Computed values

compound & symmetry & functional & remark & result \\
\hline
Pb2MgTeO6 & Fm-3m & r²SCAN+rVV10 & - & hole mass in the heaviest direction 0.85 mₑ; holes' distance to the next band at their edge 0.09 eV; electrons' least distance to the next band, among the states near their edge 3.61 eV; holes' least distance to the next band, among the states near their edge 0.01 eV \\
trigonal sodium hexachlorostannate(IV) (Na$_{2}$SnCl$_{6}$) & P$\bar{3}$1m, #162 & r²SCAN+rVV10 & - & hole mass in the heaviest direction 16.96 mₑ; holes' distance to the next band at their edge 0.18 eV; electrons' least distance to the next band, among the states near their edge 4.12 eV; holes' least distance to the next band, among the states near their edge 0.00 eV \\
trigonal indium tin fluoride InSnF$_{3}$ & P$\bar{3}$, #147 & DFT (r2SCAN) & - & hole mass in the heaviest direction 5.46 mₑ; holes' distance to the next band at their edge 0.18 eV; electrons' least distance to the next band, among the states near their edge 0.41 eV; holes' least distance to the next band, among the states near their edge 0.02 eV; distance from the electrons' edge to the other spin's 0.00 eV; distance from the holes' edge to the other spin's 0.00 eV \\
tetragonal Cl$_{2}$F$_{2}$HgK$_{2}$ & I4/mmm, #139 & DFT (r2SCAN) & - & hole mass in the heaviest direction 38.48 mₑ; holes' distance to the next band at their edge 0.20 eV; electrons' least distance to the next band, among the states near their edge 3.81 eV; holes' least distance to the next band, among the states near their edge 0.20 eV \\
cubic cesium hexachlorogermanate (Cs$_{2}$GeCl$_{6}$) & Fm$\bar{3}$m, #225 & r²SCAN+rVV10 & - & hole mass in the heaviest direction 2.72 mₑ; holes' distance to the next band at their edge 0.00 eV; electrons' least distance to the next band, among the states near their edge 4.26 eV; holes' least distance to the next band, among the states near their edge 0.00 eV \\
orthorhombic lithium gallate (LiGaO$_{2}$) & Pmc2$_{1}$, #26 & r²SCAN+rVV10 & - & hole mass in the heaviest direction 7.39 mₑ; holes' distance to the next band at their edge 0.02 eV; electrons' least distance to the next band, among the states near their edge 3.03 eV; holes' least distance to the next band, among the states near their edge 0.01 eV; distance from the electrons' edge to the other spin's 0.00 eV; distance from the holes' edge to the other spin's 0.00 eV \\
Hg2CdF6 & I4/mmm & r²SCAN+rVV10 & - & hole mass in the heaviest direction 10.31 mₑ; holes' distance to the next band at their edge 0.00 eV; electrons' least distance to the next band, among the states near their edge 2.68 eV; holes' least distance to the next band, among the states near their edge 0.00 eV \\
monoclinic Cl$_{2}$FGeTl & P2$_{1}$/m, #11 & DFT (r2SCAN) & - & hole mass in the heaviest direction 4.52 mₑ; holes' distance to the next band at their edge 0.42 eV; electrons' least distance to the next band, among the states near their edge 0.92 eV; holes' least distance to the next band, among the states near their edge 0.15 eV \\
double perovskite cesium sodium bismuth chloride & - & r²SCAN+rVV10 & - & hole mass in the heaviest direction 2.81 mₑ; holes' distance to the next band at their edge 0.88 eV; electrons' least distance to the next band, among the states near their edge 0.62 eV; holes' least distance to the next band, among the states near their edge 0.56 eV \\
rhombohedral lithium hexafluorobismuthate (LiBiF$_{6}$) & R$\bar{3}$, #148 & r²SCAN+rVV10 & - & hole mass in the heaviest direction 12.83 mₑ; holes' distance to the next band at their edge 0.14 eV; electrons' least distance to the next band, among the states near their edge 5.00 eV; holes' least distance to the next band, among the states near their edge 0.00 eV \\
trigonal O$_{6}$SbThTl & P312, #149 & r²SCAN+rVV10 & - & hole mass in the heaviest direction 3.17 mₑ; holes' distance to the next band at their edge 0.15 eV; electrons' least distance to the next band, among the states near their edge 2.03 eV; holes' least distance to the next band, among the states near their edge 0.02 eV \\
rhombohedral rubidium hexafluoroantimonate (RbSbF$_{6}$) & R$\bar{3}$, #148 & r²SCAN+rVV10 & - & hole mass in the heaviest direction 35.61 mₑ; holes' distance to the next band at their edge 0.10 eV; electrons' least distance to the next band, among the states near their edge 5.00 eV; holes' least distance to the next band, among the states near their edge 0.00 eV \\
hexagonal InGaO3 & P63/mmc & r²SCAN+rVV10 & - & hole mass in the heaviest direction 4.08 mₑ; holes' distance to the next band at their edge 0.30 eV; electrons' least distance to the next band, among the states near their edge 1.93 eV; holes' least distance to the next band, among the states near their edge 0.02 eV \\
vacancy-ordered double perovskite cesium tin(IV) chloride & Fm$\bar{3}$m, #225 & r²SCAN+rVV10 & - & hole mass in the heaviest direction 2.47 mₑ; holes' distance to the next band at their edge 0.00 eV; electrons' least distance to the next band, among the states near their edge 3.84 eV; holes' least distance to the next band, among the states near their edge 0.00 eV \\
monoclinic BiCdClO$_{2}$ & P2$_{1}$/m, #11 & r²SCAN+rVV10 & - & hole mass in the heaviest direction 5.11 mₑ; holes' distance to the next band at their edge 0.53 eV; electrons' least distance to the next band, among the states near their edge 0.81 eV; holes' least distance to the next band, among the states near their edge 0.21 eV \\
Mg2GaSbO6 & R3 & r²SCAN+rVV10 & - & hole mass in the heaviest direction 3.73 mₑ; holes' distance to the next band at their edge 0.17 eV; electrons' least distance to the next band, among the states near their edge 4.35 eV; holes' least distance to the next band, among the states near their edge 0.03 eV \\
orthorhombic gallium dichloride (GaCl$_{2}$) & Pnna, #52 & r²SCAN+rVV10 & - & hole mass in the heaviest direction 11.66 mₑ; holes' distance to the next band at their edge 0.06 eV; electrons' least distance to the next band, among the states near their edge 0.25 eV; holes' least distance to the next band, among the states near their edge 0.00 eV; distance from the electrons' edge to the other spin's 0.00 eV; distance from the holes' edge to the other spin's 0.00 eV \\
trigonal As$_{2}$CaO$_{6}$ & P$\bar{3}$1m, #162 & r²SCAN+rVV10 & - & hole mass in the heaviest direction 8.13 mₑ; holes' distance to the next band at their edge 0.22 eV; electrons' least distance to the next band, among the states near their edge 1.61 eV; holes' least distance to the next band, among the states near their edge 0.02 eV \\
tetragonal cesium mercury fluoride Cs$_{2}$HgF$_{4}$ & I4/mmm, #139 & DFT (r2SCAN) & or more & hole mass in the heaviest direction 50 mₑ \\
rhombohedral AlBiO$_{3}$ & - & r²SCAN+rVV10 & - & hole mass in the heaviest direction 2.52 mₑ; holes' distance to the next band at their edge 0.72 eV; electrons' least distance to the next band, among the states near their edge 1.88 eV; holes' least distance to the next band, among the states near their edge 0.24 eV \\
vacancy-ordered double perovskite potassium hexachlorotitanate & Fm$\bar{3}$m, #225 & r²SCAN+rVV10 & - & hole mass in the heaviest direction 1.76 mₑ; holes' distance to the next band at their edge 0.00 eV; electrons' least distance to the next band, among the states near their edge 0.00 eV; holes' least distance to the next band, among the states near their edge 0.00 eV \\
rhombohedral B$_{2}$MgO$_{6}$Pb & R$\bar{3}$, #148 & r²SCAN+rVV10 & - & hole mass in the heaviest direction 27.33 mₑ; holes' distance to the next band at their edge 0.29 eV; electrons' least distance to the next band, among the states near their edge 4.75 eV; holes' least distance to the next band, among the states near their edge 0.01 eV \\
trigonal O$_{6}$TeThZn & P312, #149 & r²SCAN+rVV10 & - & hole mass in the heaviest direction 4.22 mₑ; holes' distance to the next band at their edge 0.11 eV; electrons' least distance to the next band, among the states near their edge 1.86 eV; holes' least distance to the next band, among the states near their edge 0.00 eV \\
TiGe3O8 & P-4m2 & r²SCAN+rVV10 & - & hole mass in the heaviest direction 7.44 mₑ; holes' distance to the next band at their edge 0.08 eV; electrons' least distance to the next band, among the states near their edge 1.19 eV; holes' least distance to the next band, among the states near their edge 0.00 eV \\